DFT results

β-Si3N4 [P63/m], B on Si's site next to B on Si's site, charge -1, spin 1/2, about Cs symmetry, nucleus: Si with 4 N at 1.73 to 1.81 Å, 1.81 Å from the atom with the most spin by PBEsol on HSE06 geometries => net spin on the atom (in its Voronoi cell) 0.007 electrons
the gas-phase dissociation ZrF3(NMe2) → ZrF2(NMe2) + F by r²SCAN-D4//ωB97X-D3(BJ) (remark: not checked against measurements) => bond dissociation energy at 0 K 6.61 eV
pristine Ru(0001), surface Ru atom (bonded to 9 Ru, and to C of the adsorbate; 0.1 Å above the adsorbate-free surface's top heavy atom; one of 2 alike) beside the adsorbed product of the step Co(C5H5)(CO)* → Co(C5H5)* + CO* (earlier: CoCp(CO)2 dissociates at its bond to CO), 0.99 nm⁻² coverage by PBEsol ΔSCF on r²SCAN+rVV10 geometries (remark: its lab check passed, but had no case like this; not fully relaxed in its magnetic state; may be in another magnetic state; the product may have lower forms) => core-level Ru 3d5/2 binding energy (from the Fermi level, calibrated to one measured line) 279.91 eV, core-level Ru 3d5/2 binding-energy shift (relative to the substrate's own line) -0.09 eV
Si monomer on Al(111) by transition-state theory on RPBE with r²SCAN+rVV10's prefactor (remark: the same calculation in r2SCAN+rVV10 missed its lab check on barriers; only a scale, as the barrier is under 3 kT) => rate per path of hopping in the easiest direction (25 °C) 5.5e+11 s⁻¹, rate per path of hopping in the easiest direction (100 °C) 8.4e+11 s⁻¹, rate per path of hopping in the easiest direction (250 °C) 1.4e+12 s⁻¹, rate per path of hopping in the easiest direction (400 °C) 1.8e+12 s⁻¹